Q: What does transition-state theory on r²SCAN+rVV10 (no better than guessing on published processes) give for the initial uptake of HfCl4 after the inhibitor butylphosphonic acid (100 Pa; a full layer wherever it stays) on clean TiN(100) vs. a-SiO2 with 4.1 OH/nm² (precursor supplied at 10 Pa) (remark: this method missed its lab check on sticking probabilities; first steps on ideal surfaces, not a film's selectivity; one patch of a glass that a learned potential made; the slab has a lower form; this approach missed its lab check on selectivity; uptake on SiO2 may be too high; uptake on TiN(100) may be too low)?
A: The orders of magnitude in uptake-rate ratio, TiN(100) over SiO2, at 150 °C is -61.0, the orders of magnitude in uptake-rate ratio, TiN(100) over SiO2, at 250 °C is -50.3 and the orders of magnitude in uptake-rate ratio, TiN(100) over SiO2, at 350 °C is -43.0.